First-principles data

Formula & Case & Method & Remark & Energy referenced to phosphorus adsorbed on the surface [eV] \\
\hline
interstitial phosphorus just below the iridium (100) surface & 1.7 phosphorus atoms per nm², in the most stable of the sites lying 2.15 to 4.3 Å under the surface & RPBE on rescaled rev-vdW-DF2 geometries & the same calculation in rev-vdW-DF2 missed its lab check on pure metals; the real surface reconstructs, unlike this one; a host atom moved far off its site; reference state: not fully relaxed & 4.32 \\